Simulation summary

formula, system, theory, total dipole moment [D], orbital energy of the HOMO [eV], calculated HOMO-LUMO separation [eV], ZPVE [kJ/mol], standard-state entropy at 298 K [J/(mol K)], strongest IR band position (harmonic) [cm⁻¹]
gaseous Co(CO)2(NO)(thf), thf: tetrahydrofuran, PBE0-D3(BJ), 5.54, -5.86, 4.27, 374.0, 506, 2086